First-principles data

half-Heusler AuLiSb / r2SCAN / mean atomic volume: 22 Å³/atom
Fe₃GdO₆ [No. 62] / r2SCAN / largest atomic magnetic moment: 6.86 Bohr magnetons / magnetisation μ0M: 0.00 T / energy gain of the FM state over the most stable alternative spin configuration: -140 meV per magnetic atom
NiSi₃P₄ [No. 31] / r2SCAN / G: 72 GPa / Young modulus: 178 GPa
VNb₄O₅ [No. 99] / r2SCAN+U / mean atomic volume: 12 Å³/atom